According to r²SCAN+D3(BJ)-ATM, monoclinic ordered CdSiP1.5As0.5 [C2] has a one-third of the trace of the high-frequency dielectric tensor of 10.01 and a static refractive index n(0) averaged over directions of 3.164.

At the DFT-PBEsol level, antiperovskite Mg3NBi (remark: doubtful) shows a one-third of the trace of the high-frequency dielectric tensor of 14.98, a Tr(κ_L)/3 at 300 K of 6.344 W/mK, an orientation-averaged phonon thermal conductivity at 300 K for isotopically pure material of 6.469 W/mK and a static refractive index n(0) averaged over directions of 3.870.

According to GAM, triclinic NaSr2InI4Br2 [P1] has a one-third of the trace of the high-frequency dielectric tensor of 3.556 and a static refractive index n(0) averaged over directions of 1.886.

At the DFT-PBEsol level, chalcopyrite MgGeP2 (remark: doubtful) shows a one-third of the trace of the high-frequency dielectric tensor of 9.734 and a static refractive index n(0) averaged over directions of 3.120.

According to DFT (LDA), tetragonal magnesium telluride (MgTe) [P4_2/mnm] (at 0.5 gigapascals) has a one-third of the trace of the high-frequency dielectric tensor of 5.392, a static refractive index n(0) averaged over directions of 2.322 and an optical birefringence (extraordinary minus ordinary) of -0.001.

According to DFT-PBEsol, orthorhombic barium magnesium arsenide (Ba2MgAs2) [Cmc2_1] (remark: doubtful) has a one-third of the trace of the high-frequency dielectric tensor of 9.652, a Tr(κ_L)/3 at 300 K of 1.988 W/mK, an orientation-averaged phonon thermal conductivity at 300 K for isotopically pure material of 1.998 W/mK and a static refractive index n(0) averaged over directions of 3.107.

At the DFT-r2SCAN level, triclinic Sr2TlInBr2Cl4 [P1] shows a one-third of the trace of the high-frequency dielectric tensor of 3.113 and a static refractive index n(0) averaged over directions of 1.764.

According to DFT-PBEsol, monoclinic CdZn5STe3Se2 [Cm] (remark: doubtful) has a one-third of the trace of the high-frequency dielectric tensor of 8.114 and a static refractive index n(0) averaged over directions of 2.849.